Calculated properties

Sc3Bi2Te (C2/m), (131) surface by r2SCAN+rVV10 → surface energy 0.6 J/m2
Li2MnSnSe4 (Pc) by r2SCAN, with PBEsol+U's ε∞ → highest vibration at Γ, with the longitudinal shift 355 cm⁻¹
CaFe2O4-type CaCo₂O₄ by r2SCAN+rVV10 → density 5.71 g/cm³, energy above competing phases -21 meV/atom, cohesive energy 5.32 eV/atom
CuPt-ordered InGaP2 (R3m) by perturbation theory (r2SCAN) → electronic permittivity, as AMSET was given it 9.6
HfTiN (I4₁md) by r2SCAN → volume 14 Å³/atom
Nb₃N₂ (R3̄c) by r2SCAN → density 8.19 g/cm³, energy above competing phases 33 meV/atom, cohesive energy 6.89 eV/atom, states at Fermi level 0.51 per eV per atom
LaSc(BO₃)₂ (R3̄) by r2SCAN with independent particles and HSE06's gap, at long wavelengths → long-wave birefringence by independent particles 0.057, long-wave refractive index by independent particles 1.79
NaSb3O4Br2 (Amm2) by strained cells' stresses (r2SCAN+rVV10) → longitudinal modulus, as AMSET was given it 101 GPa
LiBa₃Ti₅Ta₃O₂₁ (Cmc2₁) by r2SCAN → free path beyond which half of the heat is carried at 300 K by the Boltzmann equation in r2SCAN 32.3 nm, share of the heat-carrying phonons' scattering that is by four-phonon collisions at 300 K by the Boltzmann equation in r2SCAN 9.7 %
Cu₃ScSe₃ (R3̄) by DD-r2SCANH with spin-orbit coupling → excess of the least direct gap over the band gap by DD-r2SCANH 0.11 eV
Ca₄ZnSe₅ (R3m), (101̄1)-oriented surface by r2SCAN → surface energy 0.5 J/m2
Cd₃Zr₂O₇ (Cmc2₁) by r2SCAN+rVV10 → density 6.74 g/cm³, energy above competing phases 56 meV/atom, cohesive energy 5.47 eV/atom
AuSi (Imma) by r2SCAN+rVV10 → volume 20 Å³/atom
Ca₃IrN₃ (Cmcm) by r2SCAN → bulk modulus 98 GPa
YBiO₄ (P2/c) by r2SCAN → density 7.62 g/cm³, energy above competing phases -8 meV/atom, cohesive energy 5.17 eV/atom
BiMnInO₅ (Pbam) by r2SCAN+U → bulk modulus 135 GPa
fergusonite LuNbO4 (C2/c), (010) surface by r2SCAN → ionization energy 7.9 eV
Li₄Mn₃O₈ (C2/m), temperature: 300 by Boltzmann equation in r2SCAN+U (remark: without scattering by spins) → mean lattice thermal conductivity in r2SCAN+U at 300 K 5.69 W/(m K), lattice thermal conductivity in its worst direction at 300 K by the Boltzmann equation in r2SCAN+U 2.80 W/(m K), ratio of the best direction's lattice thermal conductivity to the worst's at 300 K by the Boltzmann equation in r2SCAN+U 2.56
cubic BAs (F-43m) by DD-r2SCANH with spin-orbit coupling → excess of the least direct gap over the band gap by DD-r2SCANH 2.01 eV
antiperovskite Mn₃InN by r2SCAN → energy of formation -0.3 eV/atom
YTi₄N₆ (Cmcm) by r2SCAN → net moment 0.0 μB/atom
Bi₂O₂BrCl (P4/nmm) by r2SCAN+D4 → energy of formation -1.4 eV/atom
AgScSe₂ (P3̄m1) by AMSET without the carriers' screening of phonons (r2SCAN's bands fitted to HSE06's, with spin-orbit coupling) → mobility of electrons at 300 K by AMSET 31 cm²/(V s), peak power factor with electrons at 300 K by AMSET 11.2 μW/(cm K²), Seebeck coefficient with 10¹⁹ electrons per cm³ at 300 K by AMSET -338 μV/K, peak figure of merit with electrons at 300 K for an assumed lattice 0.25, mobility of electrons at 300 K by AMSET along the second-best axis 38 cm²/(V s), rate at which polar phonons scatter electrons in the pure crystal at 300 K 87.2 per ps
Nb₃GaSi (Cmmm) by r2SCAN → phonon-limited resistivity at 300 K along the best direction 32.12 μΩ cm